Calculated properties

Q: What does r²SCAN give for TiCr2 in Fd-3m?
A: The lattice constant a is 6.822 Å.
In experiments on it, a = 6.91 Å (C15).

Q: What does r²SCAN give for wz-AlN with B on 8.33% of all cation sites, added plane by plane to adjacent (0001) layers (unstrained Al44B4N48 supercell) (remark: not checked against measurements)?
A: The lattice constant a is 3.075 Å and the lattice constant c is 4.909 Å.